We ran r²SCAN on rhombohedral TlY2GaS4 (R-3m, no. 166) and found that its formation energy is -1.63 eV/atom.

When rhombohedral BaSr3N2Cl2 (R3m, no. 160) is calculated with HSE, the theoretical band gap is 2.37 eV.

We ran r2SCAN+rVV10 on monoclinic Sn2(SO4)F2 (C2/c, no. 15) and found that its volume is 14.9 Å³/atom.

When WO2F (P4/mmm) is calculated with r2SCAN+rVV10, the magnetic moment is 0.00 μB/atom.